DFT results

Task: estimate the r2SCAN result for interstitial Na diffusion in NiSi (nickel monosilicide) in Pnma (short axis b, intermediate axis a, long axis c) (remark: not checked against measurements).
Answer: migration barrier Em (∥ [010]) 1.86 eV, migration barrier in all three dimensions 1.97 eV, solution energy at the highest saddle point, relative to bulk Na 5.91 eV, energy of the true interstitial relative to the lowest-energy configuration, in which it occupies a host site 0.48 eV and Em for the direct interstitial mechanism, solute never residing on a host site 1.69 eV

Q: What does PBEsol give for interstitial Cl diffusion in rutile tin dioxide in P42/mnm (path: the lowest for long-range travel along one line, charge +1) (remark: not checked against measurements)?
A: The migration barrier is 0.30 eV.

Q: What does PBEsol give for diffusion of the interstitial H along the Σ7 (321)[-111] symmetric tilt grain boundary in diamond-cubic Si (charge state q = 0) (remark: not checked against measurements)?
A: The [-111] migration barrier is 0.61 eV, the [1-45] migration barrier is 0.61 eV, the migration barrier along the easiest direction, referenced to bulk is 0.39 eV and the migration barrier in the easiest direction minus the bulk's, plus the segregation energy is -0.34 eV.

Task: estimate the HSE06 result for In migration by the interstitial mechanism in monoclinic HfO2 in P21/c (path: the lowest for long-range travel within one plane, charge +1) (remark: not checked against measurements).
Answer: migration barrier 2.08 eV

Q: What does PBEsol give for diffusion of the Sc vacancy along the Σ5 (310)[001] symmetric tilt grain boundary in L12 Al3Sc (remark: not checked against measurements)?
A: The [001] migration barrier is 1.47 eV, the [1-30] migration barrier is 3.52 eV, the migration barrier along the easiest direction, referenced to bulk is -2.05 eV and the migration barrier in the easiest direction minus the bulk's, plus the segregation energy is -2.57 eV.

Task: estimate the RPBE result for an adsorbed Al atom on C2/m CuAl(11-1) with Al termination (surface atoms shifted to the lowest-energy configuration found at the cut's own periodicity, cell setting with β = 125°) (remark: the same calculation in r2SCAN missed its lab check on pure metals' adatoms; another, rearranged cut of this plane is lower; this form of the face wouldn't be stable in equilibrium).
Answer: energy barrier to migration parallel to [1-10] 0.69 eV

Q: What does r2SCAN give for diffusion of the Ti vacancy along the (011) twin boundary in C54 TiSi2 (with a the shortest axis and c the longest) (remark: not checked against measurements)?
A: The [100] migration barrier is 4.06 eV, the [01-1] migration barrier is 2.48 eV, the migration barrier along the easiest direction, referenced to bulk is -1.37 eV and the migration barrier in the easiest direction minus the bulk's, plus the segregation energy is -1.82 eV.

Q: What does DD-r2SCAN give for interstitial Cu diffusion in InP (indium phosphide) (path: the lowest for long-range travel, charge +1)?
A: The migration barrier is 0.74 eV.

Task: estimate the RPBE on r2SCAN geometries result for Ta diffusion via vacancies in Re (rhenium) in P63/mmc (substituting for Re, as a complex with a vacant Re site) (remark: not checked against measurements).
Answer: migration barrier within the (001) plane 1.62 eV, upper bound on the migration barrier for three-dimensional diffusion 1.73 eV, peak energy of the highest impurity–vacancy exchange step, measured from the most strongly bound impurity–vacancy pair 0.48 eV and impurity–vacancy binding energy (positive if attractive) 0.27 eV

Task: estimate the PBEsol result for vacancy-mediated Si diffusion on the Al sublattice in AlN (aluminum nitride) (path: the lowest for long-range travel within one plane, charge -2) (remark: not checked against measurements).
Answer: migration barrier 3.03 eV